Calculated properties

We ran RPBE on a near-interface Ge dangling bond with two Si and one Ge back-bonds at SiO₂ on strain-relaxed Si₀.₂₅Ge₀.₇₅(001) (1.4 Å into the Si0.25Ge0.75 from interface 1, total charge 0, reaction: Ge• + NH3 → Ge-NH2 + H) (remark: one path at one site in one model; the released atom ends up bonded, not free; an end point may not be fully relaxed; the path dips below its start; the products have a lower arrangement; not checked against measurements) and found that its total-energy change from initial to final state is 0.96 eV.
When a regular Si-N bond in the near-interface region between nitrided SiO₂ and the polar faces of 4H-SiC (0.3 Å into the amorphous SiO2 from interface 1, the Si face, (0001), of 4H-SiC against nitrided SiO2, total charge 0, reaction: among the atoms of Si-N + HCl, a step that breaks Si-C and Cl-H and forms Si-Cl, Si-C and N-H) is calculated with RPBE (remark: one path at one site in one model; the reactants have a lower arrangement; not checked against measurements), the total-energy change from initial to final state is -1.57 eV.